the F-43m GaAs host with silicon incorporated at 3.7% of the gallium lattice positions (8.1×10²⁰ cm⁻³) (neutral dopants arranged periodically, fixed undoped r2SCAN cell, without spin-orbit interaction) was studied in HSE06 on r2SCAN geometries (remark: not checked against measurements; the sampled k-points may miss some valleys), where its Fermi energy above the conduction band edge for jellium doping of the pure host to the same electron density equals 0.777 eV.

Within DFT-r2SCAN, heavily bismuth-doped 3C-SiC (F-43m) with 1.56% silicon-site substitution (7.6×10²⁰ cm⁻³) (neutral dopants arranged periodically, fixed undoped r2SCAN cell, without spin-orbit interaction) (remark: not checked against measurements) is found to have an E$_{F}$ − E$_{C}$ (rigid-band approximation, undoped host at the same electron concentration) of 0.421 eV and a Fermi-level density of states N(E$_{F}$) for the same number of electrons in rigid host bands of 2.9e+21 per eV per cm³.

GaN in the P63mc structure containing 6.1×10²⁰ silicon impurities per cubic centimeter on 1.39% of the gallium lattice positions (neutral dopants arranged periodically, fixed undoped r2SCAN cell, without spin-orbit interaction) was studied in DFT-r2SCAN (remark: not checked against measurements), where its Fermi energy above the conduction band edge for jellium doping of the pure host to the same electron density equals 0.970 eV.

Within DFT-r2SCAN, Zr-doped InGaZnO$_{4}$ (R3m, 25% of In sites substituted, 3.1×10²¹ cm⁻³) (crystalline, separate Ga and Zn layers, periodic dopants (q = 0), undoped r2SCAN cell, w/o SOC) (remark: not checked against measurements) is found to have a Fermi energy above the conduction band edge for jellium doping of the pure host to the same electron density of 1.997 eV.

4H-SiC:Sb (P63mc, [Sb] = 1.3×10²¹ cm⁻³, 2.78% of Si sites) (periodic supercell, dopant charge state q = 0, k site next to 4 C, undoped r2SCAN cell parameters, site point group 3m, SOC not included) was studied in TASK on r2SCAN geometries (remark: not checked against measurements; another form is close in energy, and other methods may prefer it), where its E$_{F}$ − E$_{C}$ equals 0.429 eV.

Ta-doped InGaZnO$_{4}$ (R3m, 25% of In sites substituted, 3.1×10²¹ cm⁻³) (crystalline, separate Ga and Zn layers, periodic dopants (q = 0), undoped r2SCAN cell, w/o SOC) was studied in HSE06 on r2SCAN geometries (remark: not checked against measurements), where its Fermi energy above the conduction band edge for jellium doping of the pure host to the same electron density equals 2.116 eV.

Within DFT-r2SCAN, SiGe (F-43m) with Bi on 3.12% of the Ge sites (7.3×10²⁰ cm⁻³) (ordered alloy, periodic array of neutral dopants, at the undoped r2SCAN lattice, no spin-orbit coupling) (remark: not checked against measurements) is found to have an E$_{F}$ − E$_{C}$ of 0.213 eV.

Within DFT-r2SCAN, ZnO in the P63mc structure containing 5.9×10²⁰ zirconium impurities per cubic centimeter on 1.39% of the zinc lattice positions (neutral dopants arranged periodically, fixed undoped r2SCAN cell, without spin-orbit interaction) (remark: not checked against measurements) is found to have an E$_{F}$ − E$_{C}$ (rigid-band approximation, undoped host at the same electron concentration) of 1.216 eV and a Fermi-level density of states N(E$_{F}$) for the same number of electrons in rigid host bands of 2e+21 per eV per cm³.

Within LAK on r2SCAN geometries, cubic SiC (3C, F-43m) with 3.7% of the silicon atoms replaced by bismuth (1.8×10²¹ cm⁻³) (neutral dopants arranged periodically, fixed undoped r2SCAN cell, without spin-orbit interaction) (remark: not checked against measurements) is found to have an E$_{F}$ − E$_{C}$ of 0.679 eV.

the F-43m GaAs host with tin incorporated at 3.7% of the gallium lattice positions (8.1×10²⁰ cm⁻³) (neutral dopants arranged periodically, fixed undoped r2SCAN cell, without spin-orbit interaction) was studied in HSE06 on r2SCAN geometries (remark: not checked against measurements), where its E$_{F}$ − E$_{C}$ (rigid-band approximation, undoped host at the same electron concentration) equals 0.765 eV and its Fermi-level density of states N(E$_{F}$) for the same number of electrons in rigid host bands equals 5.6e+21 per eV per cm³.

Within DFT-r2SCAN, ZnO in the P63mc structure containing 5.9×10²⁰ gallium impurities per cubic centimeter on 1.39% of the zinc lattice positions (neutral dopants arranged periodically, fixed undoped r2SCAN cell, without spin-orbit interaction) (remark: not checked against measurements) is found to have an E$_{F}$ − E$_{C}$ (rigid-band approximation, undoped host at the same electron concentration) of 0.869 eV and a Fermi-level density of states N(E$_{F}$) for the same number of electrons in rigid host bands of 1.4e+21 per eV per cm³.

monoclinic β-Ga$_{2}$O$_{3}$ (C2/m) with 5.56% of the O atoms replaced by Br (3.2×10²¹ cm⁻³) (periodic array of neutral dopants, site beside 3 Ga (1 of them tetrahedral), at the undoped r2SCAN lattice, no spin-orbit coupling) was studied in HSE06 on r2SCAN geometries (remark: not checked against measurements; forms that distort the whole host were lower), where its E$_{F}$ − E$_{C}$ equals 1.877 eV.

InGaZnO$_{4}$ (R3m) doped with silicon to 7.7×10²⁰ atoms/cm³ (6.25% of the gallium sites) (crystalline, separate Ga and Zn layers, periodic dopants (q = 0), undoped r2SCAN cell, w/o SOC) was studied in LAK on r2SCAN geometries (remark: not checked against measurements), where its Fermi energy above the conduction band edge for jellium doping of the pure host to the same electron density equals 0.973 eV.

Within LAK on r2SCAN geometries, SnO2 (P42/mnm) with Sb on 3.12% of the Sn sites (8.6×10²⁰ cm⁻³) (periodic array of neutral dopants, at the undoped r2SCAN lattice, no spin-orbit coupling) (remark: not checked against measurements) is found to have an E$_{F}$ − E$_{C}$ (rigid-band approximation, undoped host at the same electron concentration) of 1.074 eV and a Fermi-level density of states N(E$_{F}$) for the same number of electrons in rigid host bands of 1.5e+21 per eV per cm³.

Within LAK on r2SCAN geometries, InP (F-43m) with a substitutional sulfur concentration of 1.2×10²¹ cm⁻³ (6.25% of the phosphorus sublattice) (neutral dopants in a periodic supercell, lattice constants fixed at the undoped r2SCAN+rVV10 values, without SOC) (remark: not checked against measurements; the sampled k-points may miss some valleys) is found to have a Fermi energy above the conduction band edge for jellium doping of the pure host to the same electron density of 0.907 eV.

Within DFT-r2SCAN, monoclinic β-Ga$_{2}$O$_{3}$ (C2/m) with 2.78% of the O atoms replaced by Cl (1.6×10²¹ cm⁻³) (neutral impurity under periodic boundary conditions, site surrounded by 3 Ga (1 being tetrahedral), site-symmetry group m (C$_{s}$), cell held at the undoped r2SCAN lattice, without spin-orbit coupling) (remark: not checked against measurements) is found to have an E$_{F}$ − E$_{C}$ of 1.354 eV.

GaN (space group P63mc) doped with 2.7×10²¹ cm⁻³ Si (6.25% of the Ga sublattice) (neutral dopants arranged periodically, fixed undoped r2SCAN cell, without spin-orbit interaction) was studied in TASK on r2SCAN geometries (remark: not checked against measurements), where its Fermi energy above the conduction band edge for jellium doping of the pure host to the same electron density equals 1.920 eV.

Within TASK on r2SCAN geometries, cubic SiC (3C, F-43m) with 3.12% of the carbon atoms replaced by nitrogen (1.5×10²¹ cm⁻³) (neutral dopants arranged periodically, fixed undoped r2SCAN cell, without spin-orbit interaction) (remark: not checked against measurements) is found to have a Fermi energy above the conduction band edge for jellium doping of the pure host to the same electron density of 0.691 eV.

Within TASK on r2SCAN geometries, Sn-substituted In$_{2}$O$_{3}$ (Ia-3, 6.25% of the In sublattice, dopant concentration 1.9×10²¹ cm⁻³) (periodic neutral impurity centers of point group -3, first coordination shell of 6 O, pristine r2SCAN lattice vectors, non-SOC calculation) (remark: not checked against measurements; another form is close in energy, and other methods may prefer it) is found to have a Fermi energy above the conduction band edge for jellium doping of the pure host to the same electron density of 1.611 eV.

heavily Hf-doped In$_{2}$O$_{3}$ (Ia-3) with 3.12% substitution on the In sublattice (9.5×10²⁰ cm⁻³) (periodic neutral impurity centers of point group 2, first coordination shell of 6 O, pristine r2SCAN lattice vectors, non-SOC calculation) was studied in HSE06 on r2SCAN geometries (remark: not checked against measurements; another form is close in energy, and other methods may prefer it), where its E$_{F}$ − E$_{C}$ equals 1.192 eV.

Within TASK on r2SCAN geometries, ZnO (space group P63mc) doped with 1.2×10²¹ cm⁻³ Hf (2.78% of the Zn sublattice) (neutral dopants arranged periodically, fixed undoped r2SCAN cell, without spin-orbit interaction) (remark: not checked against measurements) is found to have an E$_{F}$ − E$_{C}$ of 1.602 eV.

Hf-doped InGaZnO$_{4}$ (R3m, 25% of Ga sites substituted, 3.1×10²¹ cm⁻³) (crystalline, separate Ga and Zn layers, periodic dopants (q = 0), undoped r2SCAN cell, w/o SOC) was studied in HSE06 on r2SCAN geometries (remark: not checked against measurements), where its E$_{F}$ − E$_{C}$ (rigid-band approximation, undoped host at the same electron concentration) equals 2.006 eV and its Fermi-level density of states N(E$_{F}$) for the same number of electrons in rigid host bands equals 3.2e+21 per eV per cm³.

Within TASK on r2SCAN geometries, Ti-doped InGaZnO$_{4}$ (R3m, 25% of Zn sites substituted, 3.1×10²¹ cm⁻³) (crystalline, separate Ga and Zn layers, periodic dopants (q = 0), undoped r2SCAN cell, w/o SOC) (remark: not checked against measurements; dopant states pin the Fermi level, so the carrier count is an estimate) is found to have an E$_{F}$ − E$_{C}$ (rigid-band approximation, undoped host at the same electron concentration) of 1.620 eV and a Fermi-level density of states N(E$_{F}$) for the same number of electrons in rigid host bands of 2.6e+21 per eV per cm³.

Within LAK on r2SCAN geometries, 3C-SiC (F-43m) with N on 0.926% of the C sites (4.5×10²⁰ cm⁻³) (periodic array of neutral dopants, at the undoped r2SCAN lattice, no spin-orbit coupling) (remark: not checked against measurements) is found to have a Fermi energy above the conduction band edge for jellium doping of the pure host to the same electron density of 0.296 eV.

Within HSE06 on r2SCAN geometries, the F-43m InAs host with selenium incorporated at 3.7% of the arsenic lattice positions (6.6×10²⁰ cm⁻³) (neutral dopants in a periodic supercell, lattice constants fixed at the undoped r2SCAN+rVV10 values, without SOC) (remark: not checked against measurements; the sampled k-points may miss some valleys) is found to have a Fermi energy above the conduction band edge for jellium doping of the pure host to the same electron density of 1.402 eV.

Within TASK on r2SCAN geometries, the F-43m GaAs host with tellurium incorporated at 3.12% of the arsenic lattice positions (6.9×10²⁰ cm⁻³) (neutral dopants arranged periodically, fixed undoped r2SCAN cell, without spin-orbit interaction) (remark: not checked against measurements; the sampled k-points may miss some valleys) is found to have a Fermi energy above the conduction band edge for jellium doping of the pure host to the same electron density of 0.654 eV.

Within HSE06 on r2SCAN geometries, Bi-doped Si (Fd-3m, 3.9×10²⁰ cm⁻³, 0.781 at.% substitutional Bi) (neutral dopants arranged periodically, fixed undoped r2SCAN cell, without spin-orbit interaction) (remark: not checked against measurements) is found to have an E$_{F}$ − E$_{C}$ of 0.159 eV.

Within LAK on r2SCAN geometries, In2O3 (Ia-3) with F on 4.17% of the O sites (1.9×10²¹ cm⁻³) (periodic array of neutral dopants, at the undoped r2SCAN lattice, no spin-orbit coupling) (remark: not checked against measurements) is found to have an E$_{F}$ − E$_{C}$ (rigid-band approximation, undoped host at the same electron concentration) of 1.654 eV and a Fermi-level density of states N(E$_{F}$) for the same number of electrons in rigid host bands of 2.4e+21 per eV per cm³.

Within TASK on r2SCAN geometries, GaAs (F-43m) with a substitutional silicon concentration of 1.4×10²¹ cm⁻³ (6.25% of the gallium sublattice) (neutral dopants arranged periodically, fixed undoped r2SCAN cell, without spin-orbit interaction) (remark: not checked against measurements) is found to have an E$_{F}$ − E$_{C}$ (rigid-band approximation, undoped host at the same electron concentration) of 0.816 eV and a Fermi-level density of states N(E$_{F}$) for the same number of electrons in rigid host bands of 6.2e+21 per eV per cm³.

monoclinic β-Ga$_{2}$O$_{3}$ (C2/m) with 4.17% of the Ga atoms replaced by Zr (1.6×10²¹ cm⁻³) (periodic neutral impurity centers of C$_{1h}$ symmetry, 6 O in the first coordination shell, pristine r2SCAN lattice vectors, non-SOC calculation) was studied in DFT-r2SCAN (remark: not checked against measurements), where its E$_{F}$ − E$_{C}$ (rigid-band approximation, undoped host at the same electron concentration) equals 1.358 eV and its Fermi-level density of states N(E$_{F}$) for the same number of electrons in rigid host bands equals 2.3e+21 per eV per cm³.

Within LAK on r2SCAN geometries, monoclinic β-Ga$_{2}$O$_{3}$ (C2/m) with 4.17% of the Ga atoms replaced by Si (1.6×10²¹ cm⁻³) (periodic neutral impurity centers of C$_{1h}$ symmetry, 4 O in the first coordination shell, pristine r2SCAN lattice vectors, non-SOC calculation) (remark: not checked against measurements) is found to have an E$_{F}$ − E$_{C}$ of 1.324 eV.

SnO2 (P42/mnm) with Ta on 2.08% of the Sn sites (5.7×10²⁰ cm⁻³) (periodic array of neutral dopants, at the undoped r2SCAN lattice, no spin-orbit coupling) was studied in LAK on r2SCAN geometries (remark: not checked against measurements), where its E$_{F}$ − E$_{C}$ equals 0.843 eV.